Computed values

FE KNbO3 (tetragonal, P4mm, (001) orientation) contacted on both sides by TiN(001) electrodes shorted together, 16 cation planes thick, ending in NbO2 below and KO above, rock-salt TiN strained to fit the film, started as one domain, polarized toward the top interface, polarity named as it started, at the interface that the polarization points away from; r2SCAN+rVV10 (remark: not checked against measurements; the electrode is strained by up to 6.0%; the film split into two opposed domains, so its polarization and field are only means); area-normalised count of contacts from film niobium to electrode titanium: 25.4 per nm²; shortest contact distance between film Nb and electrode Ti atoms: 3.02 Å; mean contact distance d(Nb_film–Ti_electrode): 3.06 Å